| Compound | Symmetry | System | Method | Remark | Result |
|---|---|---|---|---|---|
| Ir2ThGe2 | Cmme, orthorhombic | - | PBEsol | - | D(E) averaged from about 0.4 eV below to about 0.4 eV above EF 0.509 states/eV per atom |
| Ag2Au7 | P-31m, trigonal | neutral Ar_i defect, 27-atom simulation cell | N12 | doubtful | D(E) averaged from about 0.4 eV below to about 0.4 eV above EF 0.285 states/eV per atom |
| Sn3In3Au4 | P3m1, trigonal | Cu_Au defect (site 1 of 4), 1 in every 12 substituted | optB88-vdW | doubtful: it includes the strain energy of another functional's geometry | substitutional energy 0.57 eV |
| InWO4 | Cmmm, orthorhombic | - | PBEsol | - | D(E) averaged from about 0.4 eV below to about 0.4 eV above EF 0.248 states/eV per atom |
| ZnMg3SrO5 | Cm, monoclinic | - | r²SCAN | - | ΔEf -2.61 eV atom⁻¹ |
| Ni2PtFeMn2 | P4mm, tetragonal | - | r²SCAN | - | unit-cell parameter a 2.794 angstrom; lattice constant c 9.913 angstrom; theoretical density 10.26 g/cc; mean nearest-neighbour (NN) spacing 2.540 angstrom; separation of the closest pair of atoms 2.498 angstrom |
| InRu3Ta2 | P4/mmm, tetragonal | neutral V_Ta defect, 24-atom simulation cell | TASK | - | D(E) averaged from about 0.4 eV below to about 0.4 eV above EF 0.190 states/eV per atom |
| Cd3HgMg4S2Se6 | Cm | - | HSE06 | - | volume 26.8 Å³/atom |